Relaxed structures from a DFT study of these cases:
- the H-N pair (interstitial H and interstitial N) in Nb (Im-3m); 108-site supercell
- interstitial H in Nb (Im-3m); 108-site supercell
- interstitial N in Nb (Im-3m); 108-site supercell

They can include metastable forms, forms that only their symmetry keeps from distorting, and reference structures, such as a clean host or a free molecule. Many lattices were held, and may come from another functional. Learned potentials proposed many of the starting structures, and made any amorphous part.

A supercell with interstitial N (1 N and 108 Nb atoms), relaxed in r2SCAN:
109
Lattice="9.9038 -9.9038 0 0 9.9038 -9.9038 9.9038 0 9.9038" pbc="T T T"
Nb 8.256 1.651 -8.302
Nb 4.957 4.948 -8.262
Nb 1.651 8.257 -8.253
Nb 9.904 -3.279 -6.603
Nb 9.914 0.014 -6.613
Nb 6.603 3.271 -6.635
Nb 3.301 6.58 -6.603
Nb 6.603 6.554 -6.609
Nb 3.304 9.891 -6.6
Nb 8.268 -1.584 -4.967
Nb 4.942 1.651 -4.962
Nb 8.263 1.651 -4.962
Nb 11.603 1.651 -4.955
Nb 4.937 4.885 -4.967
Nb 8.268 4.885 -4.967
Nb 4.917 8.155 -4.987
Nb 11.563 -1.647 -4.947
Nb 1.642 4.948 -4.947
Nb 9.889 -6.57 -3.301
Nb 9.91 -3.253 -3.301
Nb 6.603 -3.162 -3.301
Nb 6.603 0.027 -3.301
Nb 9.937 0.03 -3.301
Nb 13.22 -0.032 -3.301
Nb 3.268 3.271 -3.301
Nb 6.603 3.274 -3.301
Nb 9.937 3.271 -3.301
Nb 6.603 6.463 -3.301
Nb 3.295 6.554 -3.301
Nb 9.91 6.554 -3.301
Nb 6.603 9.512 -3.301
Nb 11.546 -4.956 -1.656
Nb 11.563 -1.647 -1.656
Nb 14.935 1.651 -1.73
Nb 11.563 4.948 -1.656
Nb 8.288 -4.853 -1.616
Nb 14.821 -1.749 -1.616
Nb 4.937 -1.584 -1.636
Nb 8.268 -1.584 -1.636
Nb 1.602 1.651 -1.648
Nb 4.942 1.651 -1.641
Nb 8.263 1.651 -1.641
Nb 11.603 1.651 -1.648
Nb 4.937 4.885 -1.636
Nb 8.268 4.885 -1.636
Nb 8.288 8.155 -1.616
Nb 6.603 -6.57 -0.015
Nb 9.901 -6.589 -0.002
Nb 13.195 -6.617 0.01
Nb 3.301 -3.279 0
Nb 6.603 -3.253 0.006
Nb 9.904 -3.279 0
Nb 13.205 -3.323 0
Nb 3.291 0.014 0.01
Nb 6.603 0.03 0.033
Nb 9.914 0.014 0.01
Nb 13.208 -0.013 -0.002
Nb 16.506 -0.032 -0.015
Nb 6.603 3.271 0.033
Nb 9.914 3.287 0.01
Nb 13.208 3.315 -0.002
Nb 6.603 6.554 0.006
Nb 9.904 6.58 0
Nb 9.901 9.891 -0.002
Nb 8.248 -4.956 1.642
Nb 14.861 -1.647 1.642
Nb 18.152 -1.647 1.642
Nb 14.853 1.651 1.602
Nb 11.554 -8.253 1.651
Nb 11.554 -4.956 1.651
Nb 14.861 -4.956 1.66
Nb 4.957 -1.647 1.66
Nb 8.248 -1.647 1.66
Nb 11.554 -1.647 1.651
Nb 4.949 1.651 1.699
Nb 8.256 1.651 1.699
Nb 11.554 1.651 1.651
Nb 8.248 4.948 1.66
Nb 11.554 4.948 1.651
Nb 9.914 -6.617 3.291
Nb 13.208 -6.589 3.304
Nb 16.506 -6.57 3.317
Nb 9.904 -3.323 3.301
Nb 13.205 -3.279 3.301
Nb 16.506 -3.253 3.295
Nb 6.603 -0.032 3.317
Nb 9.901 -0.013 3.304
Nb 13.195 0.014 3.291
Nb 16.506 0.03 3.268
Nb 9.901 3.315 3.304
Nb 13.195 3.287 3.291
Nb 14.821 -4.853 4.917
Nb 18.192 -4.853 4.917
Nb 8.288 -1.749 4.917
Nb 14.841 -1.584 4.937
Nb 11.506 1.651 4.949
Nb 14.935 -8.253 5.031
Nb 11.563 -4.956 4.957
Nb 11.546 -1.647 4.957
Nb 8.174 1.651 5.031
N 16.506 -8.253 6.603
Nb 13.22 -6.57 6.603
Nb 16.506 -6.21 6.603
Nb 13.199 -3.253 6.603
Nb 9.889 -0.032 6.603
Nb 13.172 0.03 6.603
Nb 18.078 -8.253 8.174
Nb 11.546 -1.647 8.248
Nb 14.821 -4.853 8.288

A supercell with interstitial H and interstitial N (1 H, 1 N and 108 Nb atoms), relaxed in r2SCAN:
110
Lattice="9.9038 -9.9038 0 0 9.9038 -9.9038 9.9038 0 9.9038" pbc="T T T"
Nb 8.261 1.661 -8.307
Nb 4.973 4.945 -8.268
Nb 1.639 8.274 -8.258
Nb 9.92 -3.281 -6.602
Nb 9.882 0.006 -6.618
Nb 13.173 0.008 -6.606
Nb 3.364 3.303 -6.611
Nb 6.645 3.289 -6.641
Nb 3.328 6.604 -6.604
Nb 8.247 -1.688 -4.957
Nb 5.017 1.62 -4.969
Nb 8.254 1.638 -4.963
Nb 11.491 1.641 -4.967
Nb 5.025 4.934 -4.971
Nb 8.263 4.943 -4.965
Nb 1.759 4.994 -4.988
Nb 4.923 8.21 -4.966
Nb 11.539 -1.651 -4.948
Nb 9.934 -3.3 -3.301
Nb 3.336 -0.012 -3.301
Nb 6.62 -0.043 -3.301
Nb 9.867 -0.023 -3.301
Nb 13.145 -0.02 -3.301
Nb 0.404 3.306 -3.301
Nb 3.439 3.281 -3.301
Nb 6.635 3.277 -3.301
Nb 9.886 3.298 -3.301
Nb 13.076 3.295 -3.301
Nb 3.34 6.584 -3.301
Nb 6.627 6.576 -3.301
Nb 9.867 6.628 -3.301
Nb 6.503 9.755 -3.301
Nb 8.263 -5.005 -1.719
Nb 4.942 -1.663 -1.653
Nb 11.539 -1.651 -1.654
Nb 11.663 -4.91 -1.615
Nb 8.247 -1.688 -1.646
Nb 14.827 -1.693 -1.637
Nb 1.746 1.618 -1.609
Nb 5.017 1.62 -1.634
Nb 8.254 1.638 -1.64
Nb 11.491 1.641 -1.635
Nb 14.749 1.608 -1.614
Nb 5.025 4.934 -1.632
Nb 8.263 4.943 -1.638
Nb 11.495 4.97 -1.638
Nb 8.24 8.271 -1.646
Nb 9.908 -9.876 -0.005
Nb 9.962 -6.573 -0.003
Nb 6.589 -3.297 -0.001
Nb 9.92 -3.281 -0.001
Nb 13.232 -3.3 0.001
Nb 3.315 0.003 -0.001
Nb 6.612 -0.01 0.013
Nb 9.882 0.006 0.015
Nb 13.173 0.008 0.004
Nb 16.484 -0.003 -0.009
Nb 3.364 3.303 0.008
Nb 6.645 3.289 0.039
Nb 9.885 3.315 0.029
Nb 13.167 3.303 0.004
Nb 6.621 6.598 0.014
Nb 9.888 6.626 0.007
Nb 13.184 6.609 -0.001
Nb 11.558 -8.228 1.643
Nb 8.268 -4.936 1.603
Nb 11.564 -4.939 1.645
Nb 4.954 -1.65 1.647
Nb 18.15 -1.637 1.647
Nb 14.865 1.654 1.634
Nb 14.877 -4.959 1.665
Nb 14.857 -1.65 1.654
Nb 8.246 -1.637 1.654
Nb 11.543 -1.63 1.655
Nb 4.962 1.654 1.667
Nb 8.261 1.661 1.704
Nb 11.558 1.676 1.658
Nb 8.268 4.968 1.699
Nb 11.564 4.965 1.656
Nb 9.885 -6.589 3.272
Nb 13.167 -6.601 3.297
Nb 16.489 -6.601 3.315
Nb 6.621 -3.306 3.288
Nb 9.888 -3.278 3.294
Nb 13.184 -3.294 3.302
Nb 16.493 -3.297 3.302
Nb 6.58 -0.003 3.31
Nb 9.908 0.028 3.306
Nb 13.219 0.003 3.302
Nb 16.516 -0.01 3.288
Nb 9.962 3.331 3.304
Nb 14.749 -8.296 4.915
Nb 11.495 -4.934 4.94
Nb 14.757 -4.911 4.917
Nb 8.24 -1.633 4.947
Nb 11.649 1.618 4.91
Nb 18.167 -5.005 5.021
Nb 14.845 -1.663 4.954
Nb 11.537 -1.636 4.96
Nb 8.263 1.736 5.015
H 16.957 -8.312 6.603
Nb 16.133 -6.56 6.603
N 18.191 -6.527 6.603
Nb 13.149 -3.297 6.603
Nb 16.468 -3.302 6.603
Nb 9.924 0.006 6.603
Nb 18.166 -8.168 8.19
Nb 11.537 -1.636 8.245
Nb 14.757 -4.911 8.288
Nb 16.489 -6.601 9.89

A supercell with interstitial H and interstitial N (1 H, 1 N and 108 Nb atoms), relaxed in r2SCAN:
110
Lattice="9.9038 -9.9038 0 0 9.9038 -9.9038 9.9038 0 9.9038" pbc="T T T"
Nb 9.906 0.005 -9.877
Nb 3.299 6.606 -9.89
Nb 6.604 3.303 -9.504
Nb 1.647 8.259 -8.258
Nb 4.917 4.988 -8.151
Nb 8.294 1.618 -8.14
Nb 6.605 -0.008 -6.551
Nb 9.906 0.001 -6.579
Nb 3.301 3.303 -6.552
Nb 3.301 6.603 -6.579
Nb 6.603 6.607 -6.557
Nb 6.607 3.3 -6.459
Nb 9.915 3.307 -6.55
Nb 4.941 8.243 -4.957
Nb 8.246 -1.66 -4.947
Nb 11.549 -1.649 -4.949
Nb 4.94 1.634 -4.886
Nb 8.272 1.636 -4.884
Nb 11.565 1.659 -4.945
Nb 1.645 4.952 -4.943
Nb 4.94 4.961 -4.885
Nb 8.268 4.964 -4.885
Nb 9.896 -3.305 -3.315
Nb 13.187 -3.298 -3.286
Nb 6.6 -0.033 -3.274
Nb 9.913 -0.011 -3.291
Nb 13.202 -0.003 -3.315
Nb 3.273 3.299 -3.269
Nb 6.602 3.297 -3.274
Nb 9.938 3.305 -3.272
Nb 6.596 6.621 -3.271
Nb 6.562 9.863 -3.337
Nb 4.945 -1.699 -1.65
Nb 8.251 -1.699 -1.655
Nb 11.547 -1.65 -1.652
Nb 4.943 1.64 -1.652
Nb 8.264 1.641 -1.658
Nb 11.602 1.65 -1.653
Nb 8.261 4.96 -1.652
Nb 8.249 8.293 -1.653
Nb 8.175 -5.028 -1.649
Nb 11.509 -4.945 -1.65
Nb 14.838 -1.623 -1.644
Nb 1.607 1.651 -1.648
Nb 14.918 1.726 -1.635
Nb 4.942 4.955 -1.646
Nb 11.599 4.96 -1.648
Nb 6.6 -3.318 0.03
Nb 9.896 -3.301 0.01
Nb 13.194 -3.291 -0.012
Nb 3.292 -0.007 -0.016
Nb 6.6 -0.034 -0.039
Nb 9.913 -0.009 -0.026
Nb 13.206 0.006 0.015
Nb 16.506 0.009 0.041
Nb 3.276 3.302 -0.027
Nb 6.605 3.3 -0.032
Nb 9.937 3.306 -0.037
Nb 13.219 3.303 0.037
Nb 6.603 6.63 -0.029
Nb 9.907 6.617 -0.016
Nb 9.902 -6.594 0.05
Nb 11.548 -4.954 1.65
Nb 14.85 -4.943 1.59
Nb 4.957 -1.657 1.644
Nb 8.246 -1.659 1.638
Nb 11.553 -1.646 1.643
Nb 14.865 -1.643 1.65
Nb 18.151 -1.642 1.649
Nb 4.946 1.636 1.584
Nb 8.273 1.636 1.564
Nb 11.572 1.658 1.638
Nb 8.268 4.965 1.586
Nb 11.562 4.951 1.647
Nb 11.553 -8.244 1.652
Nb 8.29 -4.914 1.751
Nb 14.826 1.615 1.751
Nb 6.604 -0.011 3.239
Nb 6.609 3.299 3.16
Nb 9.925 3.311 3.236
Nb 13.203 -6.604 3.256
Nb 9.901 -3.297 3.322
Nb 13.207 -3.302 3.285
Nb 16.509 -3.299 3.258
Nb 3.301 0.005 3.278
Nb 9.922 -0.008 3.251
Nb 13.209 0.002 3.322
Nb 9.899 6.606 3.283
Nb 14.815 -8.29 4.849
Nb 14.809 -4.902 4.845
Nb 8.322 1.619 4.782
Nb 18.188 -4.918 4.861
Nb 8.246 -1.647 4.948
Nb 11.56 -4.954 4.959
Nb 11.556 -1.651 4.957
Nb 14.861 -1.659 4.956
Nb 11.549 1.657 4.951
Nb 16.48 -6.58 6.232
H 17.428 -8.26 6.518
Nb 13.219 -6.599 6.574
Nb 9.907 -3.288 6.615
Nb 13.2 -3.299 6.592
Nb 16.5 -3.314 6.572
Nb 9.914 -0.005 6.585
Nb 13.195 -0.009 6.616
Nb 9.91 3.315 6.572
Nb 18.097 -8.178 8.316
N 16.502 -6.604 8.267
Nb 14.925 -5.023 8.259
Nb 11.55 -1.647 8.251

A supercell with interstitial H and interstitial N (1 H, 1 N and 108 Nb atoms), relaxed in r2SCAN:
110
Lattice="9.9038 -9.9038 0 0 9.9038 -9.9038 9.9038 0 9.9038" pbc="T T T"
Nb 3.312 6.593 -9.897
Nb 8.261 1.641 -8.231
Nb 4.952 4.951 -8.25
Nb 1.658 8.257 -8.244
Nb 9.868 -0.006 -6.596
Nb 13.18 0.007 -6.59
Nb 3.317 3.31 -6.611
Nb 6.589 3.312 -6.601
Nb 9.883 3.302 -6.589
Nb 3.285 6.604 -6.602
Nb 8.189 -1.668 -4.963
Nb 11.456 -1.689 -4.988
Nb 4.953 1.661 -4.959
Nb 8.192 1.66 -4.958
Nb 11.461 1.688 -4.98
Nb 4.942 5.002 -4.957
Nb 1.65 4.957 -4.945
Nb 8.238 4.962 -4.943
Nb 4.945 8.331 -4.878
Nb 9.848 -3.316 -3.301
Nb 13.165 -3.285 -3.301
Nb 3.332 0.003 -3.301
Nb 6.576 0 -3.301
Nb 9.769 -0.005 -3.301
Nb 12.812 0 -3.301
N 14.844 0.004 -3.301
Nb 0.056 3.314 -3.301
Nb 3.329 3.334 -3.301
Nb 6.565 3.332 -3.301
Nb 9.851 3.309 -3.301
Nb 13.169 3.297 -3.301
Nb 6.618 6.614 -3.301
Nb 11.554 -4.946 -1.658
Nb 14.849 -1.573 -1.724
Nb 14.85 1.575 -1.721
Nb 11.547 4.945 -1.658
Nb 8.238 4.962 -1.66
Nb 8.244 -4.961 -1.65
Nb 4.954 -1.653 -1.64
Nb 8.189 -1.668 -1.64
Nb 11.456 -1.689 -1.614
Nb 1.718 1.664 -1.635
Nb 4.953 1.661 -1.644
Nb 8.192 1.66 -1.644
Nb 11.461 1.688 -1.622
Nb 4.942 5.002 -1.646
Nb 8.342 8.215 -1.617
Nb 6.619 -6.604 0.015
Nb 9.938 -6.601 0.029
Nb 13.22 -6.594 0.009
Nb 6.589 -3.31 0.012
Nb 9.878 -3.307 0.001
Nb 13.188 -3.3 -0.001
Nb 0.067 -0.014 0.03
Nb 3.339 0.004 0.03
Nb 6.579 -0.002 0.023
Nb 9.868 -0.006 -0.006
Nb 13.18 0.007 -0.012
Nb 16.547 -0.002 0
Nb 6.589 3.312 -0.002
Nb 9.883 3.302 -0.014
Nb 13.194 3.298 -0.002
Nb 6.61 6.608 -0.003
Nb 9.916 6.601 -0.004
Nb 14.855 -4.953 1.647
Nb 11.562 -1.647 1.641
Nb 14.86 -1.65 1.605
Nb 18.158 -1.65 1.648
Nb 8.261 1.641 1.629
Nb 11.571 1.645 1.631
Nb 14.869 1.657 1.608
Nb 8.246 4.949 1.641
Nb 11.555 4.947 1.647
Nb 11.571 -8.259 1.67
Nb 8.246 -4.955 1.66
Nb 11.555 -4.957 1.655
Nb 4.957 -1.65 1.696
Nb 8.254 -1.65 1.653
Nb 4.965 1.657 1.693
Nb 13.194 -6.606 3.303
Nb 6.61 -3.296 3.304
Nb 9.916 -3.303 3.305
Nb 13.216 -3.311 3.294
Nb 16.493 -3.31 3.29
Nb 19.781 -3.307 3.3
Nb 6.643 -0.002 3.302
Nb 9.971 -0.014 3.271
Nb 13.243 0.004 3.271
Nb 16.483 -0.002 3.279
Nb 6.619 3.3 3.286
Nb 9.938 3.303 3.272
Nb 8.385 1.671 4.834
Nb 14.837 -4.979 4.941
Nb 8.342 -1.689 4.918
Nb 11.62 -1.667 4.942
Nb 14.857 -1.653 4.941
Nb 11.622 1.664 4.936
Nb 14.85 -8.328 5.022
Nb 11.547 -4.959 4.96
Nb 18.148 -4.961 4.951
H 17.629 -8.113 6.603
Nb 16.492 -6.563 6.603
Nb 9.936 -3.304 6.603
Nb 13.224 -3.323 6.603
Nb 16.466 -3.326 6.603
Nb 6.969 -0.013 6.603
Nb 10.059 -0.018 6.603
Nb 14.837 -4.979 8.264
Nb 11.62 -1.667 8.263
Nb 18.289 -8.233 8.371

A supercell with interstitial H and interstitial N (1 H, 1 N and 108 Nb atoms), relaxed in r2SCAN:
110
Lattice="9.9038 -9.9038 0 0 9.9038 -9.9038 9.9038 0 9.9038" pbc="T T T"
Nb 8.337 1.651 -8.324
Nb 4.963 4.95 -8.253
Nb 1.686 8.165 -8.215
Nb 9.906 -0.03 -6.617
Nb 3.319 3.288 -6.593
Nb 6.608 3.312 -6.604
Nb 3.302 6.584 -6.595
Nb 3.302 9.895 -6.602
Nb 8.258 -1.644 -4.96
Nb 11.545 -1.646 -4.956
Nb 4.96 1.651 -4.955
Nb 8.254 1.651 -5.001
Nb 11.554 1.651 -4.998
Nb 8.258 4.945 -4.96
Nb 4.938 8.239 -4.954
Nb 4.954 4.945 -4.949
Nb 1.65 4.952 -4.941
Nb 9.923 -6.562 -3.299
Nb 6.595 -3.268 -3.297
Nb 9.896 -3.258 -3.306
Nb 13.197 -3.288 -3.296
Nb 3.308 -0.009 -3.299
Nb 6.595 0.016 -3.31
Nb 9.902 0.027 -3.334
Nb 13.204 0.009 -3.308
Nb 3.308 3.31 -3.299
Nb 6.595 3.286 -3.31
Nb 9.902 3.274 -3.334
Nb 13.204 3.292 -3.308
Nb 6.595 6.569 -3.297
Nb 9.896 6.559 -3.306
Nb 6.564 9.835 -3.299
Nb 8.211 -4.859 -1.687
Nb 11.588 -4.861 -1.686
Nb 8.236 -1.587 -1.665
Nb 11.561 -1.59 -1.663
Nb 4.91 1.651 -1.652
Nb 8.249 1.651 -1.663
Nb 11.557 1.651 -1.662
Nb 8.236 4.888 -1.665
Nb 11.561 4.892 -1.663
Nb 8.211 8.16 -1.687
Nb 14.847 -1.664 -1.638
Nb 4.943 -1.642 -1.64
Nb 1.583 1.651 -1.574
Nb 14.871 1.651 -1.638
Nb 4.943 4.943 -1.64
N 9.918 -8.253 0.01
Nb 6.613 -6.573 0.002
Nb 13.197 -6.574 0.003
Nb 9.909 -6.211 0.003
Nb 6.594 -3.256 0.004
Nb 13.208 -3.261 0.006
Nb 9.899 -3.169 0
Nb 3.293 -0.029 0.003
Nb 6.576 0.029 -0.002
Nb 9.904 0.02 -0.006
Nb 13.231 0.029 0.004
Nb 16.517 -0.03 0.002
Nb 6.576 3.272 -0.002
Nb 9.904 3.281 -0.006
Nb 13.231 3.272 0.004
Nb 9.899 6.471 0
Nb 6.594 6.557 0.004
Nb 13.208 6.562 0.006
Nb 9.909 9.512 0.003
Nb 11.483 -8.253 1.572
Nb 8.257 1.651 1.646
Nb 14.853 -4.96 1.651
Nb 8.216 -4.862 1.685
Nb 11.59 -4.863 1.689
Nb 18.12 -1.741 1.685
Nb 4.949 -1.642 1.651
Nb 8.24 -1.591 1.664
Nb 11.569 -1.591 1.667
Nb 14.866 -1.648 1.651
Nb 4.916 1.651 1.653
Nb 11.571 1.651 1.651
Nb 14.908 1.651 1.652
Nb 8.24 4.893 1.664
Nb 11.569 4.892 1.667
Nb 9.906 -6.573 3.287
Nb 13.206 -6.593 3.302
Nb 6.604 -3.283 3.305
Nb 9.902 -3.261 3.309
Nb 13.206 -3.283 3.309
Nb 16.507 -3.32 3.305
Nb 6.601 0.012 3.301
Nb 9.921 0.022 3.312
Nb 13.222 0.013 3.311
Nb 16.512 -0.011 3.3
Nb 6.601 3.289 3.301
Nb 9.921 3.279 3.312
Nb 9.902 6.562 3.309
Nb 14.841 -8.253 4.944
Nb 11.545 -4.956 4.948
Nb 8.286 1.651 4.93
Nb 14.842 -4.938 4.95
Nb 18.16 -4.947 4.957
Nb 8.256 -1.656 4.957
Nb 11.553 -1.651 4.963
Nb 14.858 -1.643 4.955
Nb 11.57 1.651 4.991
Nb 16.468 -6.534 6.604
Nb 13.197 -3.315 6.608
Nb 9.923 -0.041 6.605
H 17.341 -8.253 6.672
Nb 11.588 -1.741 8.217
Nb 14.847 -4.939 8.266
Nb 18.265 -8.253 8.359

A supercell with interstitial H and interstitial N (1 H, 1 N and 108 Nb atoms), relaxed in r2SCAN:
110
Lattice="9.9038 -9.9038 0 0 9.9038 -9.9038 9.9038 0 9.9038" pbc="T T T"
Nb 0.001 9.895 -9.893
Nb 5.015 4.963 -8.268
Nb 1.647 8.249 -8.252
Nb 8.264 1.643 -8.246
Nb 6.637 -0.033 -6.601
Nb 9.88 -0.033 -6.598
Nb 13.164 -0.005 -6.606
Nb 3.441 3.299 -6.602
Nb 6.63 3.296 -6.599
Nb 9.886 3.301 -6.596
Nb 0.026 6.589 -6.603
Nb 3.343 6.606 -6.606
Nb 8.252 -1.697 -4.95
Nb 11.546 -1.66 -4.96
Nb 4.941 8.241 -4.966
Nb 5.021 1.633 -4.939
Nb 8.26 1.64 -4.939
Nb 11.492 1.636 -4.935
Nb 1.74 4.987 -4.914
Nb 5.012 4.958 -4.942
Nb 8.252 4.953 -4.943
Nb 9.906 -3.301 -3.302
Nb 3.327 0.003 -3.304
Nb 6.617 -0.008 -3.294
Nb 9.891 -0.009 -3.292
Nb 13.181 -0.002 -3.304
Nb 0.045 3.313 -3.303
Nb 3.35 3.299 -3.297
Nb 6.632 3.297 -3.271
Nb 9.873 3.302 -3.268
Nb 13.154 3.306 -3.295
Nb 3.31 6.597 -3.305
Nb 6.606 6.596 -3.298
Nb 9.881 6.611 -3.294
Nb 6.552 9.842 -3.304
Nb 11.549 -4.952 -1.661
Nb 8.247 -4.939 -1.69
Nb 4.953 -1.644 -1.654
Nb 8.25 -1.646 -1.651
Nb 11.544 -1.646 -1.655
Nb 1.657 1.658 -1.651
Nb 8.246 8.249 -1.654
Nb 14.841 -1.668 -1.648
Nb 8.256 1.648 -1.604
Nb 4.961 1.657 -1.644
Nb 11.547 1.659 -1.643
Nb 14.842 1.659 -1.644
Nb 4.953 4.944 -1.646
Nb 11.541 4.95 -1.645
Nb 8.249 4.953 -1.605
Nb 6.632 -6.6 -0.018
Nb 9.89 -6.594 -0.008
Nb 13.169 -6.6 -0.006
Nb 3.317 -3.298 -0.007
Nb 6.611 -3.29 -0.01
Nb 9.884 -3.289 -0.01
Nb 13.182 -3.299 -0.006
Nb 16.491 -3.303 -0.003
Nb 3.288 0.003 -0.003
Nb 6.594 0.003 -0.001
Nb 9.917 0.002 -0.001
Nb 13.224 0.006 -0.001
Nb 16.523 -0.007 0
Nb 6.574 3.303 0.011
Nb 9.933 3.305 0.013
Nb 13.246 3.3 -0.003
Nb 9.907 6.604 -0.004
Nb 11.506 -8.265 1.644
Nb 8.252 -4.945 1.646
Nb 11.493 -4.937 1.637
Nb 14.767 -4.917 1.613
Nb 18.157 -1.697 1.648
Nb 8.252 -1.606 1.648
Nb 4.869 1.614 1.615
Nb 11.655 1.614 1.613
Nb 14.926 1.636 1.636
Nb 11.646 4.99 1.611
Nb 14.864 -1.655 1.651
Nb 4.958 -1.644 1.65
Nb 11.55 -1.64 1.653
Nb 8.26 1.729 1.716
Nb 8.251 4.875 1.729
Nb 13.075 -6.605 3.301
Nb 16.121 -6.607 3.3
Nb 6.628 -3.276 3.299
Nb 9.871 -3.274 3.301
Nb 13.16 -3.296 3.298
Nb 16.475 -3.315 3.297
Nb 6.578 0.01 3.297
Nb 9.948 0.006 3.292
Nb 13.256 -0.007 3.3
N 8.261 3.303 3.296
Nb 10.304 3.308 3.293
Nb 8.295 1.736 4.833
Nb 18.151 -5.029 4.875
Nb 14.859 -1.657 4.941
Nb 11.552 -1.646 4.949
Nb 14.751 -8.291 4.98
Nb 11.488 -4.938 4.966
Nb 14.752 -4.908 4.982
Nb 8.253 -1.619 4.951
Nb 11.655 1.613 4.987
H 17.346 -8.263 6.542
Nb 16.442 -6.547 6.595
Nb 13.176 -3.295 6.599
Nb 16.485 -3.29 6.598
Nb 9.938 -0.012 6.606
Nb 11.549 -1.648 8.247
Nb 18.195 -8.252 8.278
Nb 14.84 -4.937 8.251

A supercell with interstitial H and interstitial N (1 H, 1 N and 108 Nb atoms), relaxed in r2SCAN:
110
Lattice="9.9038 -9.9038 0 0 9.9038 -9.9038 9.9038 0 9.9038" pbc="T T T"
Nb 8.254 1.648 -8.291
Nb 4.961 4.947 -8.261
Nb 1.648 8.26 -8.256
Nb 6.617 -0.015 -6.6
Nb 9.889 -0.007 -6.612
Nb 13.181 0.002 -6.602
Nb 3.354 3.299 -6.61
Nb 6.635 3.293 -6.631
Nb 9.873 3.3 -6.631
Nb 0.015 6.605 -6.607
Nb 3.33 6.604 -6.606
Nb 8.255 -1.699 -4.955
Nb 5.018 1.634 -4.96
Nb 8.253 1.638 -4.954
Nb 11.488 1.639 -4.964
Nb 1.754 4.993 -4.994
Nb 5.022 4.96 -4.964
Nb 8.256 4.955 -4.958
Nb 4.951 8.248 -4.962
Nb 11.551 -1.653 -4.949
Nb 9.937 -3.31 -3.307
Nb 3.348 -0.002 -3.298
Nb 6.631 -0.036 -3.295
Nb 9.871 -0.031 -3.3
Nb 13.151 -0.004 -3.302
Nb 0.399 3.318 -3.315
Nb 3.442 3.303 -3.303
Nb 6.629 3.294 -3.296
Nb 9.875 3.3 -3.299
Nb 13.062 3.311 -3.302
Nb 3.348 6.609 -3.3
Nb 6.635 6.623 -3.302
Nb 8.257 -5.018 -1.733
Nb 4.955 -1.658 -1.655
Nb 11.548 -1.654 -1.657
Nb 14.848 -1.662 -1.657
Nb 8.264 8.277 -1.651
Nb 11.653 -4.91 -1.619
Nb 8.252 -1.699 -1.647
H 16.501 0.891 -1.632
Nb 1.748 1.627 -1.619
Nb 5.016 1.635 -1.631
Nb 8.249 1.637 -1.635
Nb 11.475 1.641 -1.635
Nb 14.706 1.642 -1.616
Nb 5.018 4.96 -1.635
Nb 8.253 4.953 -1.638
Nb 11.487 4.972 -1.637
Nb 9.946 -6.589 -0.011
Nb 6.591 -3.302 -0.005
Nb 9.917 -3.299 -0.005
Nb 13.224 -3.302 -0.005
Nb 0.017 0.007 -0.003
Nb 3.32 0.003 -0.001
Nb 6.613 -0.016 0.015
Nb 9.884 -0.011 0.014
Nb 13.176 0.001 0.001
Nb 3.345 3.301 0.007
Nb 6.629 3.294 0.036
Nb 9.87 3.3 0.034
Nb 13.146 3.313 0.01
Nb 16.474 3.318 -0.005
Nb 6.616 6.603 0.011
Nb 9.892 6.612 0.004
Nb 13.186 6.608 -0.004
Nb 16.493 -0.034 0.052
Nb 11.548 -8.247 1.643
Nb 11.55 -4.954 1.64
Nb 8.252 -4.948 1.605
Nb 4.953 -1.652 1.648
Nb 11.55 -1.644 1.648
Nb 14.858 -4.962 1.656
Nb 8.256 -1.653 1.651
Nb 14.851 -1.666 1.669
Nb 18.162 -1.662 1.663
Nb 8.251 1.645 1.701
Nb 4.95 1.653 1.66
Nb 11.55 1.656 1.66
Nb 14.859 1.652 1.65
Nb 11.554 4.949 1.653
Nb 8.253 4.951 1.696
Nb 13.157 -6.603 3.296
Nb 16.472 -6.607 3.316
Nb 6.619 -3.3 3.288
Nb 9.891 -3.29 3.292
Nb 13.187 -3.3 3.301
Nb 16.494 -3.31 3.304
Nb 6.588 -0.003 3.296
Nb 9.918 0.004 3.305
Nb 13.227 0.001 3.304
Nb 9.938 3.302 3.311
Nb 14.76 -8.29 4.916
Nb 11.491 -4.936 4.94
Nb 14.761 -4.916 4.916
Nb 8.258 -1.616 4.937
Nb 11.653 1.619 4.916
Nb 18.161 -5.024 5.021
Nb 14.86 -1.659 4.961
Nb 11.554 -1.636 4.958
Nb 8.252 1.73 5.022
Nb 16.123 -6.591 6.598
N 18.163 -6.592 6.593
Nb 9.878 -3.271 6.606
Nb 13.16 -3.291 6.602
Nb 16.477 -3.314 6.601
Nb 6.569 -0.018 6.551
Nb 9.939 0.018 6.601
Nb 18.201 -8.14 8.164
Nb 11.551 -1.635 8.248
Nb 14.759 -4.912 8.286
